Computed values

## Pb (single atom) / free-standing pristine 1L 1T-TiS2
RPBE on r2SCAN+rVV10 geometries results
remark: not checked against measurements
trans-sheet penetration energy barrier measured from the as-landed position: 4.61 eV

## c-In2O3, migration of the beryllium interstitial, path: the lowest for long-range travel, charge +2
r²SCAN results
remark: not checked against measurements
migration energy ΔEm: 1.66 eV

## polar orthorhombic (Pca21) Hf0.5Zr0.5O2 with La on 6.25% of the cation sites and compensating vacancies on 1.56% of the O sites, clamped to the polar phase's (001) plane at -1% biaxial strain, in its own lowest orientation, one quasi-random Hf15Zr15La2O63 cell
HSE06 on r2SCAN+rVV10 geometries results
remark: not checked against measurements
highest occupied level relative to that of the polar Pca2_1 film, aligned at the anions: 0.00 eV
CBM position referenced to the CBM of the polar Pca21 film, using anion alignment: 0.00 eV

## wurtzite Al0.750In0.250N, 180° domain wall, (10-10) wall plane, zigzag inversion domain wall IDB*, one random distribution of the alloying elements, 216 sites in the model
r2SCAN+rVV10 results
remark: not checked against measurements
EDW: 241 mJ/m²
mean DW migration barrier, planar wall, per step: 556 mJ/m²

## amorphous SiO2 with 4.1 OH per nm², tetrakis(dimethylamido)hafnium adsorbed on a full inhibitor layer of butanoic acid (bound by nPrCOOH + OH* → C4H7O2* + H2O; 3.4 per nm²), less one molecule per cell,, 1.45 nm² cell
optB88-vdW//r2SCAN+rVV10 results
remark: not checked against measurements; one patch of a glass that a learned potential made; the slab has a lower form
adsorption energy for molecular (undissociated) adsorption, negative if favorable: -1.28 eV

## the aqueous cleavage of the Si-F bond of Si(OH)2F-F by water (helped by HF), 3 further explicit waters, etchant at 1 mol/L, associative path
LC-ωPBE-D3(BJ)/SMD//B3LYP-D4 results
remark: this method missed its lab check
largest free energy barrier at 25 °C measured from the reactants or any preceding minimum: 56.0 kJ mol⁻¹
base-10 logarithm of the per-bond Eyring rate in s⁻¹ at 25 °C and an etchant concentration of 1 mol L⁻¹: 3.0

## H_i in a-In-Ga-Zn-O (In:Ga:Zn = 5:1:3), mean over samples, Fermi level at the conduction band minimum, against ½H2
HSE06 results
remark: a learned potential made the glass; the activation energy is too high, to judge by measurements
E_f + Em (lowest formation energy, long-range migration barrier), q = +1: 0.03 eV

## extra Al atom in borophosphosilicate glass with 3 B and 2 P per 14 Si, q = +3, average of the lowest-energy sites of the cells
r²SCAN results
remark: this method missed its lab check; the glass is a bond-switching model
nearest-neighbour distance from Al: 1.75 Å

## Hf1 O4 Zr1 (P-1, no. 2), W(Hf) defect, atomically ordered alloy
DD-RSH-CAM results
remark: a charge may not be stable; the carriers may be the host's own
lowest stable defect charge state: -2 e

## isolated O⁰–Zn⁰ atom pair, energies in the center-of-mass system, classical scattering by the repulsive branch of the lowest state identified
scalar-relativistic MP2 results
remark: not checked against measurements
diffusion cross-section Q⁽¹⁾ at E = 100 eV: 2.24 Å²
diffusion cross-section Q⁽¹⁾ at E = 300 eV: 1.27 Å²
diffusion cross-section Q⁽¹⁾ at E = 1000 eV: 0.618 Å²
diffusion cross-section Q⁽¹⁾ at E = 3000 eV: 0.279 Å²

## sinoite (Si2N2O), V(Si) defect, charge +1, spin 1/2, about C1 symmetry, nucleus: O with 1 Si at 1.64 Å, with the most spin
HSE06 results
remark: the state is in doubt
p contribution to the site's PAW-sphere spin magnetisation: 0.639 electrons

## gaseous ZrCl4(C2H4)
PBE0-D3(BJ) results
closest Zr-Cl separation between the central atom and its ligands: 2.318 Å
d_max(Zr-Cl), center to ligand: 2.336 Å
central-atom-to-ligand Zr-C distance: 3.103 Å
intrinsic atomic orbital charge on the central Zr: 1.26 e
Bader charge of the central Zr atom: 2.38 e